Relaxed structures from a DFT study of an O vacancy near the interface of amorphous Al2O3 on SnO(001)

They can include metastable forms and reference structures, such as a clean host or a free molecule. Learned potentials proposed many of the starting structures, and made any amorphous part.

A periodic cell (Al50O122Sn48, charge +2), relaxed in r2SCAN+rVV10:
220
Lattice="10.7281 0 0 0 10.7281 0 0 0 28.4067" pbc="T T T"
Sn 7.096 1.892 1.72
Sn 4.522 4.571 1.745
Sn 9.92 4.682 1.686
Sn 7.182 7.252 1.694
Sn 9.758 10.054 1.682
Sn 1.764 2.006 1.755
Sn 4.335 9.951 1.937
Sn 1.877 7.415 1.96
O 8.528 3.285 2.73
O 5.763 8.546 2.821
O 8.448 8.638 2.839
O 5.694 0.512 2.909
O 8.368 0.615 2.95
O 0.344 0.712 2.856
O 5.843 3.194 2.944
O 0.469 3.399 2.935
O 5.923 5.876 2.876
O 3.236 6.006 2.887
O 8.597 5.967 2.864
O 0.563 6.08 2.891
O 0.411 8.767 2.87
O 3.004 0.636 2.976
O 3.165 3.31 2.951
O 3.098 8.677 3.204
Sn 9.776 2.005 4.018
Sn 7.246 4.57 4.009
Sn 9.827 7.36 4.023
Sn 7.111 9.943 4.039
Sn 4.447 1.94 4.108
Sn 1.837 4.654 4.082
Sn 4.577 7.23 4.114
Sn 1.639 10.102 4.137
Sn 7.141 1.858 6.548
Sn 9.924 4.593 6.542
Sn 9.764 9.952 6.55
Sn 1.782 1.915 6.557
Sn 4.561 4.539 6.557
Sn 7.197 7.227 6.551
Sn 1.832 7.275 6.552
Sn 4.407 9.904 6.557
O 8.556 3.22 7.616
O 5.783 8.543 7.65
O 0.412 8.625 7.642
O 3.052 0.539 7.705
O 5.738 0.497 7.668
O 8.415 0.542 7.746
O 0.375 0.584 7.656
O 3.194 3.221 7.683
O 5.874 3.18 7.746
O 0.504 3.266 7.74
O 0.557 5.946 7.713
O 3.232 5.905 7.652
O 5.919 5.859 7.712
O 8.598 5.907 7.692
O 8.465 8.586 7.732
O 3.104 8.584 7.78
Sn 4.466 1.851 8.848
Sn 9.825 1.9 8.826
Sn 7.25 4.535 8.834
Sn 1.88 4.584 8.839
Sn 4.515 7.216 8.841
Sn 9.879 7.263 8.837
Sn 1.723 9.944 8.838
Sn 7.087 9.902 8.845
Sn 1.813 1.786 11.293
Sn 9.96 4.444 11.267
Sn 4.646 4.465 11.335
Sn 1.931 7.183 11.303
Sn 7.132 7.186 11.312
Sn 9.742 9.936 11.274
Sn 7.136 1.805 11.364
Sn 4.394 9.836 11.394
O 0.39 8.535 12.331
O 0.344 0.507 12.38
O 3.263 3.106 12.398
O 8.605 3.154 12.411
O 3.292 5.801 12.431
O 8.649 5.841 12.369
O 3.026 0.453 12.545
O 5.718 0.452 12.508
O 8.389 0.459 12.537
O 0.567 3.163 12.492
O 5.978 5.812 12.526
O 0.621 5.852 12.459
O 5.78 8.506 12.495
O 8.458 8.506 12.539
O 5.92 3.133 12.621
O 3.084 8.486 12.634
Sn 9.898 7.182 13.332
Sn 1.967 4.438 13.543
Sn 9.86 1.834 13.638
Sn 1.675 9.88 13.648
Sn 4.462 1.797 13.694
Sn 7.306 4.485 13.661
Sn 4.525 7.134 13.718
Sn 7.083 9.858 13.669
O 10.471 4.64 15.589
Al 10.386 6.603 15.843
O 1.494 6.353 16.019
O 3.083 8.923 16.411
Al 1.379 4.615 16.459
O 0.084 8.276 16.665
O 8.929 6.135 16.897
Al 1.875 7.819 16.886
Al 9.511 4.453 17.049
O 2.605 3.676 17.165
O 8.871 0.162 17.314
O 0.547 1.784 17.305
O 8.607 3.057 17.586
O 5.828 4.138 17.559
Al 9.839 9.394 17.59
Al 3.834 9.924 17.578
O 3.337 0.843 17.943
Al 9.689 1.634 17.878
Al 2.155 2.169 17.85
O 8.276 8.639 17.941
O 0.251 4.793 18.025
O 5.617 9.511 17.994
Al 7.309 10.311 18.139
Al 6.909 3.032 18.299
Al 8.359 6.941 18.342
O 4.399 6.772 18.437
O 1.752 7.188 18.602
O 6.625 1.299 18.668
Al 5.688 5.227 18.905
O 6.777 6.686 18.922
Al 5.569 7.978 18.936
O 2.973 9.441 19.073
O 10.679 9.588 19.164
Al 0.496 6.023 19.269
O 9.594 1.353 19.619
Al 3.211 6.261 19.597
O 9.493 6.388 19.583
O 2.079 2.062 19.736
Al 2.905 0.392 19.793
O 6.955 4.104 19.778
Al 1.512 8.757 19.851
O 7.651 10.222 19.945
O 1.825 5.175 20.242
O 4.502 5.16 20.312
Al 6.281 0.736 20.404
Al 9.516 10.292 20.394
O 4.441 0.566 20.649
O 0.6 7.491 20.734
O 5.727 8.446 20.685
Al 1.995 3.442 20.862
O 3.068 7.405 21.002
Al 9.971 2.166 21.101
O 1.842 10.103 21.112
Al 9.6 7.024 21.306
O 8.994 8.701 21.312
O 6.086 2.207 21.398
Al 7.03 3.665 21.461
Al 7.246 9.055 21.525
O 8.699 3.218 21.712
O 0.436 3.3 21.675
O 3.505 3.206 21.798
O 10.037 0.562 21.861
Al 1.623 6.547 21.942
Al 4.505 7.958 21.885
Al 4.465 1.752 21.972
O 8.221 5.891 22.028
Al 4.388 4.893 22.085
O 6.711 10.651 22.09
O 10.687 5.906 22.342
Al 9.602 4.551 22.482
O 5.144 6.507 22.619
Al 2.11 9.54 22.749
O 2.75 5.387 22.808
O 6.051 4.309 22.905
O 3.876 9.214 22.981
Al 6.872 6.362 23.099
O 7.038 8.214 23.114
O 1.554 7.89 23.202
Al 7.318 0.536 23.57
Al 10.407 0.48 23.572
O 4.292 1.054 23.582
O 1.274 10.549 23.941
O 7.308 2.213 24.002
O 8.852 10.524 24.052
O 9.2 4.391 24.172
Al 4.665 9.93 24.412
O 10.171 1.933 24.543
Al 2.805 4.828 24.479
Al 5.886 3.209 24.587
O 4.023 3.59 24.61
O 7.231 6.548 24.898
Al 1.49 7.35 24.851
Al 6.995 8.399 24.927
O 6.397 10.391 24.856
O 1.202 4.312 24.977
Al 3.671 1.744 25.158
Al 8.594 2.888 25.23
O 5.187 8.323 25.235
Al 10.312 5.064 25.342
O 2.91 6.391 25.332
O 10.59 6.795 25.423
Al 0.589 2.747 25.605
O 3.573 10.556 25.682
O 1.968 1.711 25.801
O 7.095 3.923 25.765
Al 8.902 10.556 25.841
O 5.278 2.009 25.874
O 1.499 8.666 25.931
Al 1.629 10.54 25.946
O 8.435 8.81 26.021
Al 6.694 5.516 26.165
Al 4.263 7.189 26.25
O 10.536 10.305 26.248
O 8.046 1.256 26.358
O 9.952 3.631 26.397
Al 10.23 8.393 26.432
Al 6.339 0.785 26.469
O 5.257 5.942 26.869
O 3.562 8.195 27.484
Al 3.943 9.973 27.518
O 5.59 10.485 27.583
O 2.161 10.283 27.747
Al 1.782 8.507 27.843
O 0.104 8.003 27.995

A periodic cell (Al50O122Sn48), relaxed in r2SCAN+rVV10:
220
Lattice="10.7281 0 0 0 10.7281 0 0 0 28.4067" pbc="T T T"
Sn 9.915 4.765 1.623
Sn 7.087 7.426 1.641
Sn 1.738 2.029 1.707
Sn 7.06 1.997 1.663
Sn 4.495 4.641 1.667
Sn 9.677 10.136 1.651
Sn 1.786 7.448 1.844
Sn 4.273 9.999 1.887
O 8.525 3.411 2.691
O 8.548 6.1 2.739
O 5.643 0.619 2.835
O 0.288 0.751 2.829
O 3.179 6.026 2.808
O 5.861 5.98 2.812
O 0.312 8.812 2.809
O 8.311 0.749 2.929
O 3.16 3.337 2.896
O 5.841 3.297 2.925
O 0.469 3.433 2.899
O 0.514 6.124 2.9
O 5.669 8.668 2.906
O 8.369 8.787 2.866
O 2.95 0.662 2.978
O 2.987 8.681 3.154
Sn 7.221 4.699 3.924
Sn 9.748 2.095 3.968
Sn 1.825 4.701 4.019
Sn 9.759 7.433 3.964
Sn 7.039 10.076 4.026
Sn 4.423 2.006 4.051
Sn 4.474 7.278 4.066
Sn 1.572 10.117 4.083
Sn 1.751 1.945 6.517
Sn 7.109 1.944 6.509
Sn 4.536 4.592 6.515
Sn 9.9 4.648 6.498
Sn 1.788 7.31 6.515
Sn 7.152 7.314 6.508
Sn 4.36 9.958 6.522
Sn 9.72 10.006 6.513
O 0.335 0.617 7.635
O 5.697 0.573 7.619
O 3.171 3.254 7.643
O 8.539 3.301 7.602
O 3.202 5.939 7.624
O 8.565 5.987 7.63
O 5.73 8.623 7.64
O 0.36 8.662 7.612
O 3.012 0.573 7.691
O 8.373 0.622 7.712
O 0.483 3.299 7.708
O 5.853 3.257 7.743
O 5.89 5.938 7.675
O 0.527 5.98 7.702
O 8.415 8.662 7.723
O 3.053 8.616 7.751
Sn 4.436 1.905 8.815
Sn 9.795 1.954 8.795
Sn 1.856 4.617 8.804
Sn 7.227 4.62 8.799
Sn 4.476 7.267 8.809
Sn 9.836 7.314 8.805
Sn 1.678 9.977 8.81
Sn 7.043 9.984 8.813
Sn 9.944 4.482 11.247
Sn 1.78 1.807 11.269
Sn 7.113 1.855 11.343
Sn 4.632 4.519 11.29
Sn 1.904 7.227 11.292
Sn 7.132 7.252 11.309
Sn 9.717 9.952 11.292
Sn 4.366 9.885 11.38
O 3.247 3.14 12.323
O 8.64 5.885 12.35
O 0.314 0.525 12.382
O 8.584 3.199 12.397
O 3.286 5.849 12.387
O 0.606 5.875 12.434
O 0.372 8.554 12.357
O 2.993 0.489 12.533
O 5.685 0.517 12.477
O 8.353 0.5 12.517
O 0.542 3.182 12.466
O 5.97 5.871 12.486
O 5.76 8.57 12.481
O 5.898 3.199 12.59
O 3.064 8.526 12.627
O 8.446 8.539 12.588
Sn 9.891 7.191 13.365
Sn 1.962 4.465 13.518
Sn 9.841 1.877 13.631
Sn 7.282 4.538 13.637
Sn 4.431 1.862 13.665
Sn 4.506 7.173 13.698
Sn 1.663 9.914 13.665
Sn 7.047 9.919 13.67
O 10.498 4.567 15.61
Al 10.422 6.525 15.879
O 1.531 6.256 16.052
O 3.108 8.8 16.407
Al 1.39 4.528 16.522
O 0.126 8.196 16.654
O 8.96 6.062 16.914
Al 1.905 7.716 16.944
O 2.614 3.484 17.029
Al 9.545 4.386 17.09
O 8.9 0.044 17.286
O 0.587 1.608 17.287
O 8.651 2.967 17.561
Al 9.889 9.293 17.623
Al 3.89 9.785 17.575
O 5.838 4.044 17.662
Al 2.212 1.997 17.797
O 3.422 0.704 17.881
Al 9.716 1.519 17.851
O 0.3 4.701 18.043
O 8.332 8.54 17.966
O 5.672 9.406 17.975
Al 7.35 10.217 18.176
Al 6.984 2.975 18.37
Al 8.38 6.848 18.383
O 4.386 6.698 18.485
O 1.744 7.104 18.644
O 6.723 1.235 18.698
O 6.78 6.639 18.925
Al 5.764 5.143 19.014
Al 5.556 7.908 18.98
O 3.068 9.318 19.096
O 10.725 9.424 19.197
Al 0.516 5.907 19.358
O 9.602 1.23 19.569
O 9.476 6.179 19.587
O 2.22 1.934 19.665
Al 3.253 6.163 19.686
Al 3.034 0.273 19.819
O 7.105 4.076 19.802
Al 1.592 8.576 19.924
O 7.69 10.115 19.966
O 1.914 5.008 20.173
O 4.591 5.149 20.423
Al 9.544 10.065 20.433
Al 6.444 0.782 20.471
O 4.578 0.58 20.658
O 5.692 8.403 20.71
Al 2.122 3.304 20.789
O 0.557 7.274 20.776
Al 9.999 2.013 21.038
O 3.004 7.356 21.037
O 1.899 9.985 21.094
O 8.95 8.466 21.304
O 6.255 2.299 21.432
Al 9.431 6.68 21.362
Al 7.238 9.007 21.547
O 0.588 3.049 21.562
Al 7.264 3.885 21.575
O 10.07 0.393 21.804
O 8.863 3.129 21.803
O 3.58 3.165 21.796
O 7.887 5.805 21.904
Al 4.469 7.921 21.918
Al 4.635 1.787 21.979
Al 1.502 6.431 22.076
O 6.875 10.688 22.112
Al 4.374 4.842 22.21
O 10.604 5.573 22.348
O 5.008 6.492 22.733
Al 2.088 9.46 22.756
Al 10.137 3.873 22.879
O 2.665 5.294 22.869
O 6.044 4.334 23.015
O 3.848 9.199 22.978
O 6.918 8.239 23.109
Al 6.751 6.339 23.162
O 1.45 7.83 23.255
Al 10.502 0.56 23.512
Al 7.383 0.627 23.631
O 4.391 1.066 23.566
O 10.526 2.276 23.898
O 1.354 10.597 23.851
O 8.954 10.698 24.127
O 7.299 2.29 24.15
O 9.143 4.375 24.301
Al 4.667 9.964 24.37
O 4.032 3.681 24.644
Al 2.707 4.839 24.592
Al 5.894 3.397 24.718
O 6.41 10.41 24.834
O 7.179 6.623 24.869
Al 6.945 8.44 24.92
Al 1.356 7.429 24.972
Al 3.762 1.831 25.103
O 1.134 4.247 25.096
O 5.139 8.393 25.26
O 2.832 6.441 25.4
Al 8.397 3 25.45
Al 10.253 4.931 25.543
Al 0.507 2.468 25.554
O 10.585 6.66 25.571
O 3.597 10.589 25.645
O 2.124 1.819 25.706
O 1.357 8.901 25.829
Al 1.688 10.709 25.821
O 5.315 2.054 25.908
O 7.039 4.081 25.936
Al 9.104 10.599 25.919
O 10.701 0.613 25.986
O 8.45 8.889 26.031
Al 4.277 7.202 26.283
Al 6.326 0.741 26.445
O 8.036 1.2 26.432
O 9.911 3.348 26.423
Al 7.085 5.792 26.442
Al 9.398 7.457 26.804
O 5.462 6.162 26.95
O 3.382 8.226 27.424
Al 3.864 9.974 27.412
Al 1.536 8.67 27.62
O 5.51 10.5 27.593
O 2.102 10.388 27.696
O 10.607 8.119 27.907

A periodic cell (Al50O122Sn48, charge +1, net moment 1 μB), relaxed in r2SCAN+rVV10:
220
Lattice="10.7281 0 0 0 10.7281 0 0 0 28.4067" pbc="T T T"
Sn 4.425 4.607 1.748
Sn 9.851 4.754 1.693
Sn 7.056 7.385 1.69
Sn 1.686 2.035 1.826
Sn 7.012 1.976 1.756
Sn 9.635 10.157 1.753
Sn 1.723 7.445 1.916
Sn 4.219 10.008 2.092
O 8.461 3.39 2.749
O 8.49 6.079 2.809
O 3.117 6.017 2.884
O 5.81 5.956 2.864
O 5.618 8.642 2.938
O 0.269 8.816 2.897
O 8.318 8.76 2.903
O 5.596 0.59 2.963
O 8.268 0.729 3.03
O 0.252 0.759 2.955
O 3.09 3.32 3.007
O 5.779 3.268 3.006
O 0.403 3.444 2.965
O 0.444 6.122 2.96
O 2.913 0.645 3.094
O 2.955 8.685 3.215
Sn 7.163 4.681 4
Sn 9.704 7.42 4.039
Sn 9.69 2.104 4.069
Sn 1.755 4.708 4.108
Sn 4.439 7.24 4.132
Sn 7.016 10.035 4.118
Sn 4.38 2.019 4.178
Sn 1.507 10.106 4.199
Sn 1.708 1.938 6.585
Sn 7.066 1.92 6.577
Sn 4.493 4.578 6.582
Sn 9.855 4.642 6.56
Sn 1.751 7.304 6.576
Sn 7.112 7.291 6.571
Sn 4.322 9.941 6.587
Sn 9.679 9.999 6.582
O 8.492 3.282 7.646
O 5.658 0.55 7.682
O 0.295 0.614 7.692
O 2.972 0.562 7.741
O 3.126 3.244 7.7
O 3.161 5.931 7.675
O 5.848 5.913 7.729
O 8.524 5.972 7.694
O 5.694 8.599 7.689
O 0.324 8.658 7.662
O 8.334 0.604 7.774
O 5.808 3.235 7.789
O 0.438 3.297 7.758
O 0.486 5.976 7.75
O 3.018 8.607 7.805
O 8.379 8.646 7.767
Sn 4.394 1.889 8.876
Sn 9.753 1.947 8.855
Sn 1.812 4.611 8.861
Sn 7.185 4.597 8.858
Sn 4.439 7.252 8.868
Sn 9.799 7.305 8.862
Sn 1.641 9.968 8.87
Sn 7.005 9.961 8.876
Sn 1.745 1.793 11.296
Sn 4.612 4.501 11.325
Sn 9.912 4.471 11.274
Sn 1.884 7.217 11.317
Sn 7.1 7.236 11.341
Sn 9.677 9.95 11.319
Sn 7.076 1.839 11.385
Sn 4.333 9.869 11.419
O 3.219 3.122 12.343
O 0.274 0.522 12.405
O 8.552 3.188 12.421
O 3.264 5.834 12.411
O 8.615 5.875 12.376
O 0.342 8.55 12.359
O 5.647 0.497 12.518
O 0.513 3.174 12.489
O 0.587 5.865 12.451
O 5.947 5.851 12.519
O 5.73 8.551 12.513
O 2.953 0.475 12.559
O 8.315 0.489 12.557
O 5.868 3.181 12.633
O 8.415 8.531 12.61
O 3.033 8.51 12.662
Sn 9.868 7.188 13.371
Sn 1.939 4.449 13.527
Sn 4.392 1.847 13.7
Sn 9.808 1.869 13.659
Sn 7.259 4.524 13.672
Sn 4.479 7.155 13.731
Sn 1.624 9.903 13.687
Sn 7.014 9.902 13.705
O 10.524 4.569 15.583
Al 10.448 6.525 15.856
O 1.558 6.261 16.033
O 3.118 8.838 16.374
Al 1.422 4.527 16.483
O 0.153 8.194 16.632
O 8.986 6.056 16.886
Al 1.935 7.73 16.904
O 2.647 3.509 17.041
Al 9.568 4.379 17.056
O 8.937 0.038 17.239
O 0.625 1.608 17.219
O 8.675 2.951 17.502
O 5.829 4.002 17.591
Al 9.919 9.294 17.588
Al 3.918 9.795 17.551
Al 2.243 1.994 17.746
Al 9.755 1.515 17.787
O 3.469 0.719 17.866
O 8.361 8.544 17.94
O 0.321 4.699 18.019
O 5.701 9.419 17.95
Al 7.387 10.216 18.126
Al 6.997 2.945 18.291
Al 8.408 6.85 18.342
O 4.38 6.783 18.384
O 6.742 1.205 18.638
O 1.762 7.129 18.615
O 6.794 6.634 18.837
Al 5.798 5.137 18.91
Al 5.598 7.915 18.925
O 3.085 9.341 19.079
O 0.019 9.429 19.174
Al 0.537 5.927 19.308
O 9.652 1.227 19.511
O 2.209 1.929 19.615
Al 3.269 6.214 19.59
O 9.509 6.21 19.556
O 7.16 4.105 19.68
Al 3.055 0.294 19.789
Al 1.598 8.604 19.892
O 7.728 10.111 19.934
O 1.936 5.054 20.142
O 4.639 5.24 20.312
Al 6.479 0.715 20.419
Al 9.553 10.073 20.392
O 4.583 0.615 20.669
Al 2.122 3.335 20.68
O 5.759 8.386 20.682
O 0.59 7.293 20.764
Al 10.044 2.014 20.975
O 3.029 7.36 21.003
O 1.935 9.991 21.086
O 6.378 2.276 21.268
Al 9.498 6.7 21.328
O 8.99 8.471 21.3
Al 7.333 3.887 21.43
O 0.638 3.042 21.531
O 3.621 3.288 21.595
Al 7.282 8.939 21.579
O 8.926 3.165 21.709
O 10.053 0.407 21.77
Al 4.728 1.978 21.808
O 7.956 5.806 21.847
Al 4.497 7.921 21.832
Al 1.562 6.429 22.04
Al 4.416 4.91 22.089
O 6.845 10.601 22.094
O 10.671 5.581 22.328
O 5.074 6.516 22.653
Al 2.128 9.457 22.735
Al 10.182 3.881 22.796
O 6.083 4.28 22.806
O 2.751 5.325 22.886
O 3.925 9.187 22.965
Al 6.786 6.232 23.101
O 1.483 7.834 23.245
O 7.042 8.138 23.197
Al 10.486 0.545 23.471
Al 7.398 0.453 23.622
O 4.611 1.847 23.554
O 1.345 10.587 23.804
O 10.515 2.27 23.864
O 7.396 2.144 24.021
O 8.989 10.571 24.113
O 9.185 4.407 24.219
Al 5.839 3.064 24.416
Al 4.723 9.568 24.497
Al 2.848 4.969 24.632
O 6.328 10.326 24.808
O 4.515 4.388 24.895
O 6.941 6.352 24.903
Al 1.287 7.465 24.955
Al 6.995 8.169 25.009
Al 3.794 1.534 25.104
O 1.251 4.262 25.069
Al 8.423 3.021 25.276
O 3.554 10.513 25.347
O 5.186 8.179 25.434
Al 0.541 2.454 25.501
Al 10.338 4.905 25.455
O 2.745 6.554 25.464
O 2.173 1.819 25.617
O 10.549 6.653 25.609
O 6.943 3.846 25.743
Al 1.698 10.695 25.743
O 1.312 8.918 25.844
O 10.718 0.613 25.946
O 5.248 1.978 25.922
Al 5.94 5.23 25.884
Al 9.126 10.541 25.904
O 8.451 8.776 26.026
O 9.921 3.351 26.32
Al 6.304 0.68 26.425
O 8.012 1.069 26.407
Al 4.104 7.207 26.483
Al 9.491 7.518 26.885
O 5.114 6.009 27.14
O 5.465 10.437 27.548
O 3.305 8.284 27.59
Al 1.509 8.785 27.634
O 2.144 10.486 27.622
Al 3.853 9.983 27.844
O 10.604 8.291 27.963

A periodic cell (Al50O122Sn48, charge +1, net moment 1 μB), relaxed in r2SCAN+rVV10:
220
Lattice="10.7281 0 0 0 10.7281 0 0 0 28.4067" pbc="T T T"
Sn 1.785 2.027 1.748
Sn 7.114 1.951 1.704
Sn 4.552 4.614 1.716
Sn 9.961 4.731 1.659
Sn 7.19 7.35 1.667
Sn 9.758 10.099 1.675
Sn 1.889 7.441 1.943
Sn 4.342 9.987 1.924
O 8.564 3.357 2.71
O 5.944 5.939 2.845
O 8.626 6.04 2.808
O 5.699 0.575 2.889
O 0.35 0.739 2.861
O 3.199 3.334 2.934
O 5.879 3.255 2.947
O 0.505 3.425 2.931
O 3.258 6.029 2.868
O 0.592 6.109 2.903
O 5.764 8.617 2.864
O 8.457 8.72 2.873
O 0.414 8.794 2.853
O 3.01 0.659 2.991
O 8.367 0.695 2.959
O 3.094 8.692 3.204
Sn 9.793 2.058 4.004
Sn 7.278 4.644 3.971
Sn 9.838 7.404 4.006
Sn 7.113 10.016 4.046
Sn 4.472 1.983 4.092
Sn 1.871 4.682 4.066
Sn 4.587 7.264 4.102
Sn 1.644 10.123 4.129
Sn 1.799 1.937 6.544
Sn 7.156 1.908 6.533
Sn 4.582 4.575 6.542
Sn 9.946 4.624 6.525
Sn 1.849 7.3 6.539
Sn 7.214 7.278 6.535
Sn 4.42 9.941 6.545
Sn 9.779 9.984 6.537
O 8.578 3.265 7.614
O 3.253 5.931 7.646
O 0.425 8.648 7.632
O 5.796 8.592 7.647
O 5.75 0.545 7.652
O 0.389 0.605 7.651
O 3.065 0.566 7.704
O 8.428 0.586 7.729
O 3.213 3.248 7.667
O 5.894 3.228 7.748
O 0.524 3.287 7.731
O 5.941 5.909 7.696
O 0.579 5.968 7.708
O 8.618 5.951 7.667
O 8.48 8.629 7.734
O 3.118 8.61 7.769
Sn 4.482 1.888 8.836
Sn 9.841 1.931 8.815
Sn 1.901 4.608 8.827
Sn 7.271 4.584 8.821
Sn 4.533 7.252 8.829
Sn 9.896 7.292 8.826
Sn 1.737 9.967 8.829
Sn 7.101 9.95 8.834
Sn 1.823 1.802 11.278
Sn 7.15 1.834 11.348
Sn 4.661 4.502 11.308
Sn 9.977 4.462 11.251
Sn 1.945 7.212 11.297
Sn 7.158 7.225 11.303
Sn 9.76 9.944 11.281
Sn 4.408 9.871 11.384
O 8.667 5.862 12.35
O 0.41 8.544 12.349
O 0.358 0.517 12.379
O 3.278 3.134 12.355
O 8.618 3.177 12.401
O 3.313 5.835 12.412
O 0.637 5.864 12.437
O 3.038 0.481 12.537
O 5.73 0.494 12.491
O 8.399 0.479 12.518
O 0.577 3.172 12.475
O 5.998 5.852 12.5
O 5.799 8.547 12.48
O 5.933 3.176 12.594
O 3.104 8.517 12.627
O 8.481 8.523 12.559
Sn 9.918 7.184 13.342
Sn 1.987 4.456 13.529
Sn 9.875 1.857 13.63
Sn 7.317 4.517 13.64
Sn 4.472 1.841 13.675
Sn 4.544 7.163 13.704
Sn 1.698 9.904 13.657
Sn 7.093 9.893 13.664
O 10.475 4.581 15.593
Al 10.396 6.54 15.853
O 1.502 6.275 16.046
O 3.075 8.827 16.414
Al 1.369 4.543 16.494
O 0.092 8.21 16.65
O 8.93 6.079 16.892
Al 1.871 7.737 16.927
O 2.588 3.53 17.08
Al 9.512 4.401 17.059
O 8.861 0.062 17.271
O 0.552 1.636 17.27
O 8.611 2.988 17.542
O 5.81 4.067 17.627
Al 9.851 9.312 17.598
Al 3.846 9.814 17.58
Al 9.677 1.542 17.816
Al 2.167 2.027 17.797
O 3.375 0.734 17.904
O 0.26 4.715 18.03
O 8.293 8.561 17.959
O 5.629 9.432 17.982
Al 7.311 10.237 18.154
Al 6.942 2.989 18.339
Al 8.341 6.863 18.352
O 4.354 6.727 18.458
O 1.714 7.118 18.635
O 6.673 1.25 18.68
O 6.748 6.649 18.915
Al 5.719 5.161 18.976
Al 5.529 7.923 18.962
O 3.007 9.348 19.101
O 10.687 9.456 19.18
Al 0.467 5.931 19.323
O 9.558 1.259 19.541
Al 3.199 6.195 19.638
O 9.431 6.202 19.572
O 2.139 1.954 19.674
Al 2.975 0.303 19.806
O 7.04 4.073 19.792
Al 1.537 8.611 19.914
O 7.65 10.139 19.953
O 1.85 5.05 20.198
Al 6.379 0.782 20.44
O 4.532 5.164 20.375
Al 9.495 10.092 20.396
O 4.519 0.596 20.646
O 5.659 8.407 20.704
Al 2.071 3.332 20.782
O 0.51 7.311 20.759
Al 9.966 2.046 20.998
O 2.969 7.366 21.018
O 1.853 10.005 21.121
Al 9.395 6.709 21.336
O 8.914 8.491 21.288
O 6.216 2.283 21.441
Al 7.2 9.002 21.532
O 0.545 3.068 21.596
Al 7.21 3.878 21.554
O 10.045 0.424 21.766
O 8.821 3.136 21.796
O 3.538 3.183 21.772
O 7.857 5.794 21.901
Al 4.423 7.934 21.897
Al 4.577 1.793 21.966
Al 1.483 6.437 22.009
Al 4.342 4.866 22.145
O 6.781 10.662 22.091
O 10.571 5.608 22.327
O 4.991 6.508 22.708
Al 10.077 3.934 22.833
O 2.649 5.314 22.838
Al 2.056 9.465 22.772
O 5.959 4.324 22.998
O 3.82 9.198 22.996
O 6.943 8.222 23.117
Al 6.728 6.339 23.154
O 1.463 7.815 23.235
Al 10.475 0.576 23.452
Al 7.307 0.662 23.56
O 4.312 1.067 23.559
O 1.247 10.52 23.932
O 10.517 2.267 23.96
O 8.904 0.087 24.081
O 7.237 2.308 24.095
O 9.107 4.409 24.275
Al 4.657 9.972 24.375
Al 2.726 4.871 24.542
O 3.906 3.604 24.639
Al 5.791 3.336 24.66
O 6.4 10.459 24.828
O 7.168 6.583 24.89
Al 1.447 7.339 24.916
Al 6.965 8.401 24.918
Al 3.63 1.764 25.119
O 1.087 4.46 25.067
O 5.168 8.405 25.256
Al 8.366 3.017 25.394
O 2.917 6.43 25.374
Al 0.569 2.795 25.458
O 10.545 6.84 25.499
Al 10.089 5.122 25.563
O 3.54 10.586 25.644
O 1.92 1.74 25.743
Al 8.879 10.642 25.843
O 5.202 2.046 25.888
O 6.943 4.006 25.873
O 1.426 8.713 25.937
Al 1.593 10.591 25.926
O 8.433 8.899 25.962
Al 4.318 7.212 26.275
O 10.517 10.446 26.256
Al 6.286 0.819 26.427
O 7.994 1.318 26.394
O 9.9 3.412 26.375
Al 6.959 5.667 26.389
Al 10.191 8.444 26.44
O 5.404 6.092 26.945
Al 3.924 10.002 27.445
O 3.526 8.236 27.461
O 5.561 10.526 27.569
O 2.161 10.342 27.73
Al 1.758 8.576 27.831
O 0.065 8.139 28.032
